Ni1 O5 Ti2 (C2/c, monoclinic) by r²SCAN+U → phonon mean free path at 50% cumulative lattice thermal conductivity at 300 K (BTE, r2SCAN+U) 39.3 nm, four-phonon contribution to the total scattering rate of heat-carrying phonons at 300 K (BTE, r2SCAN+U) 5.1 %, κL/κL,bulk for 50 nm grains at 300 K (r2SCAN+U) 57 %